Simulation summary

Within r2SCAN+rVV10, NaSn2O3(OH)3 (No. 8) is found to have a V/N of 11 Å^3/atom.
rhombohedral tungsten disulfide was studied in vdW-DF3-opt2, where its D_calc equals 7.69 g/cm^3 and its energy above the convex hull of competing phases equals -903 meV per atom. Measurements on it find a density of 7.73 g/cm³ (3R).